Simulation summary

Q: What does vdW-DF give for NaLi2Ba3SbBi2 (space group Cm)?
A: The me* is 0.27 m0.

Q: What does SG4 give for RbVN2 (space group Fd-3m) (on the lattice of CsVN2)?
A: The me* is 0.21 m0.

Q: What does r²SCAN+D3(BJ) give for silver gallium diselenide (AgGaSe2) (space group Ibam)?
A: The me* is 0.36 m0.

Task: estimate the HSE06 result for LiLu2NbO6 (space group P21/c) (on the lattice of LiLa2NbO6) (remark: doubtful).
Answer: me* 1.59 m0

Q: What does HSE06 give for TiMnIrSn (space group F-43m)?
A: The me* is 3.50 m0.

Task: estimate the GGA-PBEsol result for tetragonal zirconium oxide.
Answer: me* 0.75 m0

Task: estimate the GLLB-SC result for Zn2HgS2Te (space group I-4m2) (pressurized to 6 GPa).
Answer: me* 0.12 m0

Task: estimate the HSE06 result for Mg3HgS4 (space group P-43m).
Answer: me* 0.23 m0

Task: estimate the HSE06 result for KRhSe2 (space group R-3m).
Answer: me* 0.32 m0

Task: estimate the r²SCAN result for MgGaAlSe2STe (space group P1).
Answer: me* 0.26 m0

Task: estimate the SCAN+rVV10 result for C8H9NOS (space group P-1) (at 3 GPa) (remark: doubtful).
Answer: me* 2.80 m0

Q: What does GGA-PBEsol give for Sr4Ga6O12S (space group I-43m) (under biaxial strain of +2.25% in the (001) plane, other dimensions fixed)?
A: The me* is 0.40 m0.

Task: estimate the HSE06+D3 result for CB4Cl6O (space group R3m) (sheared by +3% between the [11-20] and [0001] axes) (remark: doubtful: two programs disagree under rVV10).
Answer: me* 2.64 m0

Task: estimate the TPSS result for ZnPb4S4Se (space group R3m).
Answer: me* 0.26 m0

Task: estimate the GGA-PBEsol result for C4H7I2NTe2 (space group Cc) (+1.2% uniaxial strain along [001]) (remark: doubtful).
Answer: me* 1.92 m0

Q: What does GGA-PBEsol give for MgHgZnTe3 (space group Imm2) (sheared by +5.4% between the [010] and [001] axes)?
A: The me* is 0.07 m0.

Task: estimate the vdW-DF-cx result for γ-MgH2 (space group Pbcn) (+0.8% uniaxial strain along [010]).
Answer: me* 0.51 m0

Q: What does r²SCAN+D4 give for C6H3F3 (space group C2/c) (pressurized to 1.5 GPa)?
A: The me* is 2.72 m0.

Task: estimate the r²SCAN result for In2Al5P6As (space group R3m) ((11-20) plane strained biaxially by -0.75%).
Answer: me* 0.35 m0

Q: What does HSE06+D3(BJ) give for InSbSSe2 (space group P3m1) (-0.5% uniaxial strain parallel to [11-20])?
A: The me* is 0.17 m0.

Q: What does r²SCAN give for Cs3KAg2As2 (space group Pm) (cell parameters taken from Cs3KAg2P2) (remark: doubtful)?
A: The me* is 0.37 m0.

Task: estimate the GGA-PBEsol result for K2NaLaF6 (space group I4/m) (-1.5% biaxial strain in the (001) plane).
Answer: me* 0.56 m0

Task: estimate the SCAN+rVV10 result for Sc4SnSb2Se (space group I-42m) (remark: doubtful).
Answer: me* 1.98 m0

Q: What does HSE06 give for SrCF (space group C2/m) ((001) plane strained biaxially by -1.5%)?
A: The me* is 0.84 m0.

Task: estimate the rev-vdW-DF2 result for tungsten trisulphide (WS3) (space group Pbcn) (pressurized to 0.5 GPa).
Answer: me* 0.37 m0

Task: estimate the GGA-PBEsol result for BaSr2AlO4F (space group I4/mcm) ((110) plane strained biaxially by -0.8%) (remark: doubtful).
Answer: me* 1.24 m0

Task: estimate the revTPSS result for TlPbIBr2 (space group Cmc21).
Answer: me* 0.43 m0

Task: estimate the LDA result for RbIrS2 (space group P-3m1).
Answer: me* 0.41 m0

Task: estimate the PBEsol+D3(BJ) result for C2H6Hg (space group P21/c) (at 1.5 GPa).
Answer: me* 0.81 m0

Q: What does HSE06 give for silicon dioxide (SiO2) (space group P2_1/c)?
A: The me* is 0.57 m0.
When SiO2 (amorphous) is measured, the electron mass is 0.5 m_e (film, tunnelling effective mass, thermally grown thin oxide, Fowler-Nordheim tunnelling).

Task: estimate the GGA-PBEsol result for Ca3CdO4 (space group Pmmm).
Answer: me* 0.34 m0

Q: What does LDA give for dibarium stannate (Ba2SnO4) (space group Fddd)?
A: The me* is 0.38 m0.